We ran DFT-PBEsol on As1 Cl6 Mg1 Rb1 (space group P312) and found that its bulk modulus is 17 GPa.
We ran PBEsol+D3(BJ) on Bi1 F1 Te1 (space group P3m1) (remark: doubtful: it relaxed to a cell whose proportions differ from the given one's by over 8%) and found that its bulk modulus is 54 GPa.
When Ca1 Y1 Zn4 (space group Immm) is calculated with DFT-PBEsol, the bulk modulus is 62 GPa.
When Bi1 Sb1 Se5 Sn2 (space group R3m) is calculated with rVV10, the bulk modulus is 34 GPa.
When GePtS3Se (space group C2/m) is calculated with PET-OMAD-S (machine-learned potential), the bulk modulus is 52 GPa.
When Fr1 Lu1 S2 (space group P6$_3$/mmc) is calculated with PET-MAD-S 1.6 (machine-learned potential), the bulk modulus is 44 GPa.
We ran SevenNet-0+D3(BJ) (machine-learned potential) on Ge1 Hf2 S4 Se2 (space group Cm) and found that its bulk modulus is 34 GPa.
We ran DFT-PBEsol on MgZnSi2Sb3P (space group P1) and found that its bulk modulus is 57 GPa.